DFT results

| Formula | Symmetry | Theory | Result |
|---|---|---|---|
| hexagonal CaAgSn intermetallic | P6_3mc | r2SCAN | calculated bandgap 0.00 eV |
| trigonal K2BaGe2Te2O12 | P-3 | vdW-DF-cx | heat of formation -1.68 eV atom⁻¹ |